NiAs-type NbS (P63/mmc), (11-20) surface, 8.1 Å film by PBEsol → average DOS within approximately ±0.2 eV of the Fermi level 0.807 states/eV per atom
CrV2S6 (C2/m, monoclinic), 2D sheet, 2 monolayers by r2SCAN (remark: doubtful: the cells may differ in a second way, such as a distortion that only some of them made, so their differences needn't come from the stated change) → average DOS within approximately ±0.2 eV of the Fermi level 0.230 states/eV per atom, spin polarization ratio near the Fermi energy 76.07 %, max. atomic spin moment ms 2.549 Bohr magnetons
Pt7Ag2 (P-31m), (0001) surface, 20.7 Å film by WC → average DOS within approximately ±0.2 eV of the Fermi level 1.157 states/eV per atom
GaIrFe (P-62m, hexagonal), (10-10)-oriented surface, 10.3 Å thick layer by r2SCAN → average DOS within approximately ±0.2 eV of the Fermi level 0.550 states/eV per atom, spin polarization ratio near the Fermi energy -24.65 %, max. atomic spin moment ms 3.299 Bohr magnetons
MoScO2 (R-3m, rhombohedral), (10-10)-oriented surface, 3.5 Å thick layer by LDA → average DOS within approximately ±0.2 eV of the Fermi level 0.690 states/eV per atom
SnZr2 (I4/mcm, tetragonal), (101)-oriented surface, 8.7 Å thick layer by v2-sregTM → average DOS within approximately ±0.2 eV of the Fermi level 0.880 states/eV per atom
RhSn2 (I4/mcm), (101) surface, 6.4 Å film by r2SCAN+SOC → average DOS within approximately ±0.2 eV of the Fermi level 0.458 states/eV per atom
IrRh2In4 (R-3m), (10-11) surface, 11.5 Å film by PBEsol → average DOS within approximately ±0.2 eV of the Fermi level 0.604 states/eV per atom
Ag4SbSe4 (C2/m, monoclinic), (110)-oriented surface, 11.0 Å thick layer by LDA → average DOS within approximately ±0.2 eV of the Fermi level 0.315 states/eV per atom
MnW2Ti (F-43m, cubic) by rMS-RPBEl → average DOS within approximately ±0.2 eV of the Fermi level 0.680 states/eV per atom, average electron speed at the Fermi level 4.297 10⁵ m/s
Sn4CoFe (I422, tetragonal), (100)-oriented surface, 12.6 Å thick layer by r2SCAN → average DOS within approximately ±0.2 eV of the Fermi level 0.497 states/eV per atom, spin polarization ratio near the Fermi energy -27.13 %, max. atomic spin moment ms 2.717 Bohr magnetons
AlCr4GeC2 (P-6m2, hexagonal), (11-20)-oriented surface, 4.3 Å thick layer by PBEsol → average DOS within approximately ±0.2 eV of the Fermi level 0.766 states/eV per atom, spin polarization ratio near the Fermi energy 0.43 %, max. atomic spin moment ms 0.978 Bohr magnetons
Ir2LaMgGe2 (P-3m1, trigonal), (10-10)-oriented surface, 11.2 Å thick layer by r2SCAN (remark: doubtful) → average DOS within approximately ±0.2 eV of the Fermi level 0.586 states/eV per atom
PtAu3, (110) film, about 8 Å thick ({100} on the underlying cubic axes), with Fe for the outermost Au by LDA → average DOS within approximately ±0.2 eV of the Fermi level 1.195 states/eV per atom, spin polarization ratio near the Fermi energy -74.58 %, max. atomic spin moment ms 3.246 Bohr magnetons
BaBi3 (Pm-3m), (311) surface, 4.6 Å film by HSE06 → average DOS within approximately ±0.2 eV of the Fermi level 0.441 states/eV per atom
Al2NiTi (Cmcm, orthorhombic), (001)-oriented surface, 9.4 Å thick layer by r2SCAN+rVV10 → average DOS within approximately ±0.2 eV of the Fermi level 0.790 states/eV per atom
CuAu2Ta, slab model of the (110) surface, ~8 Å thick, outermost Au replaced by Pd by HSE06 (remark: doubtful) → average DOS within approximately ±0.2 eV of the Fermi level 0.536 states/eV per atom
RuMoV (P4/nmm, tetragonal), (100)-oriented surface, 4.5 Å thick layer by r2SCAN (remark: doubtful) → average DOS within approximately ±0.2 eV of the Fermi level 0.960 states/eV per atom, spin polarization ratio near the Fermi energy 20.32 %, max. atomic spin moment ms 1.753 Bohr magnetons
Ag5Pt, slab model of the (10-10) surface, film thickness ca. 13 Å, Miller–Bravais indices {11-20} in the hexagonal parent, Au substitution at the outermost Ag positions by BLYP → average DOS within approximately ±0.2 eV of the Fermi level 0.308 states/eV per atom
Ga5PtSc3 (P-62m, hexagonal) by r2SCAN → average DOS within approximately ±0.2 eV of the Fermi level 0.228 states/eV per atom
Au4Ca3Ge2 (C2/m, monoclinic) by r2SCAN+SOC → average DOS within approximately ±0.2 eV of the Fermi level 0.411 states/eV per atom
VW2CN2 (P-6m2), (11-20) surface, 7.1 Å film by PBEsol → average DOS within approximately ±0.2 eV of the Fermi level 0.518 states/eV per atom
SnInPd2Sr, slab model of the (100) surface, ~9 Å thick, indexed on the ordered crystal's axes, outermost Sn replaced by Pb by vdW-DF2 → average DOS within approximately ±0.2 eV of the Fermi level 0.630 states/eV per atom
ordered Mg0.2Zn0.8Rh (P4/mmm, tetragonal), (110)-oriented surface, 4.2 Å thick layer by BLYP → average DOS within approximately ±0.2 eV of the Fermi level 1.477 states/eV per atom